DFT-r2SCAN gives CsCl-type MgRh a volumetric mass density of 7.16 g/cm^3, an energy of cohesion of 4.04 eV per atom and a D(EF) of 0.449 per eV per atom.
DFT-r2SCAN predicts that the Ti-Mo-Rh compound Ti3MoRh2 (P4/mmm, No. 123) has a volumetric mass density of 8.20 g/cm^3, an energy of cohesion of 5.74 eV per atom and a D(EF) of 0.622 per eV per atom.
DFT-r2SCAN predicts that Mn2SiB2 (Cmmm, No. 65) has a volumetric mass density of 5.83 g/cm^3, an E_compound − E_competing phases of 77 meV atom⁻¹, an energy of cohesion of 5.00 eV per atom and a D(EF) of 0.17 per eV per atom.
Experiment gives GeTe (Fm-3m) a density of 5.97 g/cm³ (NaCl type, solid at the melting point). Experiment gives GeTe (R3m) a cohesive energy of 589 kJ/mol (heats of formation). r2SCAN+rVV10 gives beta-germanium telluride a volumetric mass density of 6.33 g/cm^3, an E_compound − E_competing phases of 49 meV atom⁻¹ and an energy of cohesion of 3.30 eV per atom.
DFT-r2SCAN gives the Os-Ga compound OsGa2 (Fddd, No. 70) a volumetric mass density of 12.90 g/cm^3, an E_compound − E_competing phases of 64 meV atom⁻¹ and an energy of cohesion of 4.77 eV per atom.
r2SCAN+U predicts that Bi3MnO7 (Pm) has a volumetric mass density of 8.63 g/cm^3 and an E_compound − E_competing phases of 54 meV atom⁻¹.
DFT-r2SCAN predicts that the Y-Ni-Zn compound YNi6Zn6 (Immm, No. 71) has a volumetric mass density of 8.11 g/cm^3, an E_compound − E_competing phases of 31 meV atom⁻¹, an energy of cohesion of 3.43 eV per atom and a D(EF) of 0.48 per eV per atom.
r2SCAN+U predicts that SCGO (SrGa3Cr9O19) has a volumetric mass density of 5.37 g/cm^3 and an E_compound − E_competing phases of -16 meV atom⁻¹.
r2SCAN+rVV10 predicts that BaBiF5 (barium bismuth fluoride) (C2/c, No. 15) has a volumetric mass density of 6.72 g/cm^3, an E_compound − E_competing phases of 15 meV atom⁻¹ and an energy of cohesion of 4.68 eV per atom.
DFT-r2SCAN gives Ca4AsI5 (C2/m, No. 12) a volumetric mass density of 3.92 g/cm^3, an E_compound − E_competing phases of 8 meV atom⁻¹ and an energy of cohesion of 3.54 eV per atom.
In the lab, TeO3 (R-3c) shows a density of 5.08 g/cm³ (288 to 298 K). r2SCAN+rVV10 gives tellurium trioxide (TeO3) (R-3c, No. 167) a volumetric mass density of 6.42 g/cm^3, an E_compound − E_competing phases of -74 meV atom⁻¹ and an energy of cohesion of 3.78 eV per atom.
DFT-r2SCAN gives the Ti-Mo-Rh compound Ti3MoRh (Cmcm, No. 63) a volumetric mass density of 7.34 g/cm^3, an E_compound − E_competing phases of 6 meV atom⁻¹, an energy of cohesion of 5.47 eV per atom and a D(EF) of 0.72 per eV per atom.
r2SCAN+rVV10 gives the Nd-Bi compound Nd3Bi7 (Immm, No. 71) a volumetric mass density of 9.87 g/cm^3, an E_compound − E_competing phases of 21 meV atom⁻¹ and a D(EF) of 0.52 per eV per atom.
DFT-r2SCAN gives LuThSe2 (lutetium thorium selenide) (R-3m, No. 166) a volumetric mass density of 9.68 g/cm^3, an E_compound − E_competing phases of 13 meV atom⁻¹, an energy of cohesion of 5.59 eV per atom and a D(EF) of 0.55 per eV per atom.
DFT-r2SCAN predicts that the Hf-Sn compound Hf5Sn3 (P63/mcm, No. 193) has a volumetric mass density of 11.87 g/cm^3, an E_compound − E_competing phases of -24 meV atom⁻¹, an energy of cohesion of 5.63 eV per atom and a D(EF) of 0.45 per eV per atom.
DFT-r2SCAN predicts that ordered Zr0.25Ti0.75N (R-3m, No. 166) has a volumetric mass density of 5.96 g/cm^3, an E_compound − E_competing phases of 46 meV atom⁻¹, an energy of cohesion of 6.76 eV per atom and a D(EF) of 0.40 per eV per atom.
DFT-r2SCAN predicts that GdMg5Sb4 (gadolinium magnesium antimonide) (P-3m1, No. 164) has a volumetric mass density of 4.72 g/cm^3, an E_compound − E_competing phases of 32 meV atom⁻¹, an energy of cohesion of 2.90 eV per atom and a D(EF) of 0.28 per eV per atom.
DFT-r2SCAN predicts that rock-salt scandium monoselenide (Fm-3m, No. 225) has a volumetric mass density of 5.06 g/cm^3, an E_compound − E_competing phases of 33 meV atom⁻¹ and a D(EF) of 0.59 per eV per atom.
DFT-r2SCAN predicts that Na3TlF6 (sodium thallium fluoride) (P21/c, No. 14) has a volumetric mass density of 4.64 g/cm^3, an E_compound − E_competing phases of 7 meV atom⁻¹ and an energy of cohesion of 3.67 eV per atom.
DFT-r2SCAN gives rubidium calcium hydride (RbCaH3) (Pm-3m, No. 221) a volumetric mass density of 2.32 g/cm^3, an E_compound − E_competing phases of 9 meV atom⁻¹ and an energy of cohesion of 2.46 eV per atom.
r2SCAN+U gives gamma-copper molybdate (P-1, No. 2) a volumetric mass density of 4.84 g/cm^3 and an E_compound − E_competing phases of 17 meV atom⁻¹.
DFT-r2SCAN predicts that Er3Co2Ge4 (erbium cobalt germanide) (C2/m, No. 12) has a volumetric mass density of 9.23 g/cm^3, an E_compound − E_competing phases of 5 meV atom⁻¹ and a D(EF) of 0.46 per eV per atom.
DFT-r2SCAN gives ScIrO4 (P2/c) a volumetric mass density of 7.35 g/cm^3, an E_compound − E_competing phases of 74 meV atom⁻¹, an energy of cohesion of 5.76 eV per atom and a D(EF) of 0.21 per eV per atom.
DFT-PBEsol gives Ni3Sb (Pmmn) a volumetric mass density of 9.97 g/cm^3, an E_compound − E_competing phases of 5 meV atom⁻¹ and a D(EF) of 0.73 per eV per atom.